α-cristobalite SiO2(101) with a surface chlorine density of 4.9 nm⁻², etch step (*O)SiCl3 + HCl(g) + H2O(g) → *OH + H2O(g) + SiCl4(g) (HCl breaking the last Si-O back bond, with H2O as the proton's relay; once the site has reacted with 2 HCl), lateral cell size: 1.63 nm² by r2SCAN+rVV10 (remark: not checked against measurements) => simultaneous adsorption energy of both reactant molecules (below zero when bound) -0.71 eV, ΣE(isolated products) − ΣE(isolated reactants) 0.40 eV, reaction energy from separated reactants to adsorbed products -0.73 eV, product desorption energy (total for both gas molecules) 1.12 eV